Computed values

Task: estimate the MACE-MPA-0 (machine-learned potential) result for Ni4P3S5 (space group R3).
Answer: elastic constant C44 66.99 GPa, Poisson's ratio (Hill average) 0.259, longitudinal speed of sound in a polycrystal 6.316 km/s, transverse speed of sound in a polycrystal 3.602 km/s and elastic Debye temperature 487.6 K

Q: What does GGA-PBE give for MgSn3O4 (space group Pm) (external pressure of 2 GPa)?
A: The calculated smallest direct gap is 1.019 eV.